Compound, System, Theory, Remark, Initial-state O 1s binding-energy shift (relative to its element's mean in the defect-free film) [eV], Initial-state O 1s binding-energy shift (relative to the same atom without the defect) [eV]
amorphous Ga-Zn oxide (Ga:Zn = 1:5), "O atom (bonded to 1 Ga and 3 Zn; 3.68 Å from the defect) at interstitial H (charge -1; as a hydroxyl; nearest metals Zn at 2.5 Å, Zn at 2.6 Å, Zn at 2.7 Å, Zn at 3.0 Å and Zn at 3.0 Å)", r2SCAN, "not checked against measurements; a learned potential made the glass; it may ionize in a larger cell; metals trap two of the electrons, and in HSE06 such forms are almost never as stable as charge +1; without the cell's charged background, about 0.2 eV higher per unit of positive charge; with the core hole its sign may differ", 0.24, -0.14